{"formula": "short-circuited Mo(110)/Pca2_1-HfO₂(001)/Mo(110) heterostructure", "case": "8 cation planes thick, bcc Mo strained to fit the film, abrupt single-domain model, polarization counted from cubic fluorite, with 1/2 O removed and 1/2 N added for each outermost cation at its top interface, at the top electrode", "xc": "PBEsol with a finer k-mesh on r2SCAN+rVV10 geometries", "remark": "the same calculation in r2SCAN+rVV10 missed its lab check; includes any change in the interface's bonding", "electron barrier change ΔΦn upon polarization switching (away from the electrode minus toward it) [eV]": 0.50}
{"formula": "short-circuited W(110)/Pca2_1-ZrO₂(001)/W(110) heterostructure", "case": "8 cation planes thick, bcc W strained to fit the film, abrupt single-domain model, polarization counted from cubic fluorite, with 1/2 O removed for each outermost cation at its top interface, at the top electrode", "xc": "TASK on r2SCAN+rVV10 geometries", "remark": "the same calculation in r2SCAN+rVV10 missed its lab check; includes any change in the interface's bonding", "electron barrier change ΔΦn upon polarization switching (away from the electrode minus toward it) [eV]": 0.05}
{"formula": "a shorted capacitor of polar (Pca21) Hf0.5Zr0.5O2 (001) between Ti-ended TiN(111) electrodes", "case": "8 cation planes thick, ordered alloy, rock-salt TiN strained to fit the film, abrupt single-domain model, polarization counted from cubic fluorite, with Y in place of all the outermost cations and 1/2 O removed for each outermost cation at its top interface, at the bottom electrode", "xc": "spin-polarized r2SCAN+rVV10 on geometries relaxed without spin", "remark": "the same calculation in r2SCAN+rVV10 missed its lab check; includes any change in the interface's bonding", "electron barrier change ΔΦn upon polarization switching (away from the electrode minus toward it) [eV]": 0.41}
{"formula": "wurtzite Al₀.₆₇Sc₀.₃₃N(0001) film sandwiched between two Mo(110) electrodes under short-circuit boundary conditions", "case": "8 cation planes thick, ordered alloy with zigzag chains of the rarer cation, bcc Mo strained to fit the film, single domain, with In in place of all the outermost cations at its top interface, at the top electrode", "xc": "PBEsol on r2SCAN+rVV10 geometries", "remark": "the same calculation in r2SCAN+rVV10 missed its lab check; an interface reacted; includes any change in the interface's bonding", "electron barrier change ΔΦn upon polarization switching (away from the electrode minus toward it) [eV]": 0.32}
{"formula": "short-circuited Rh(111)/Pca2_1-Hf₀.₅Zr₀.₅O₂(001)/Rh(111) heterostructure", "case": "idealized single-domain stack with sharp interfaces, ordered alloy film of 8 cation planes, its in-plane lattice imposed on cubic close-packed Rh, polarization taken as the change from cubic fluorite", "xc": "LDA on r2SCAN+rVV10 geometries", "remark": "the same calculation in r2SCAN+rVV10 missed its lab check; the electrode is strained by up to 5.4%; includes any change in the interface's bonding", "electron barrier change ΔΦn upon polarization switching (away from the electrode minus toward it) [eV]": -0.53}
{"formula": "polar Pca2_1 Hf₀.₅Zr₀.₅O₂(001) slab between two RuAl(110) electrodes held at the same potential", "case": "8 cation planes thick, ordered alloy, CsCl-type RuAl strained to fit the film, abrupt single-domain model, polarization counted from cubic fluorite, with 1/2 N added for each outermost cation at its top interface, at the bottom electrode", "xc": "PBEsol on r2SCAN+rVV10 geometries", "remark": "the same calculation in r2SCAN+rVV10 missed its lab check; includes any change in the interface's bonding", "electron barrier change ΔΦn upon polarization switching (away from the electrode minus toward it) [eV]": -0.06}
{"formula": "short-circuited Mo(110)/Pca2_1-Hf₀.₅Zr₀.₅O₂(001)/Mo(110) heterostructure", "case": "8 cation planes thick, ordered alloy, bcc Mo strained to fit the film, abrupt single-domain model, polarization counted from cubic fluorite, with Ti in place of the metal of the electrode's first plane at its top interface, at the bottom electrode", "xc": "PBEsol on r2SCAN+rVV10 geometries", "remark": "the same calculation in r2SCAN+rVV10 missed its lab check; a band edge is near the Fermi level in r2SCAN+rVV10, so carriers may spill into the film; electrons in the film probably pin an interface's barrier; includes any change in the interface's bonding", "electron barrier change ΔΦn upon polarization switching (away from the electrode minus toward it) [eV]": -0.16}
{"formula": "a shorted capacitor of polar (Pca21) Hf0.5Zr0.5O2 (001) between W(110) electrodes", "case": "8 cation planes thick, ordered alloy, bcc W strained to fit the film, abrupt single-domain model, polarization counted from cubic fluorite, with Ru in place of the metal of the electrode's first plane at its top interface, at the top electrode", "xc": "TASK on r2SCAN+rVV10 geometries", "remark": "the same calculation in r2SCAN+rVV10 missed its lab check; an electrode reconstructed; includes any change in the interface's bonding", "electron barrier change ΔΦn upon polarization switching (away from the electrode minus toward it) [eV]": -0.58}
{"formula": "short-circuited Ru(0001)/Pca2_1-Hf₀.₅Zr₀.₅O₂(111)/Ru(0001) heterostructure", "case": "6 cation planes thick, ordered alloy, hcp Ru strained to fit the film, abrupt single-domain model, polarization counted from cubic fluorite, with Mg in place of all the outermost cations and 1 O removed for each outermost cation at its top interface, at the top electrode", "xc": "r2SCAN+rVV10", "remark": "this method missed its lab check; includes any change in the interface's bonding", "electron barrier change ΔΦn upon polarization switching (away from the electrode minus toward it) [eV]": 0.62, "effective screening length λ [Å]": 0.098}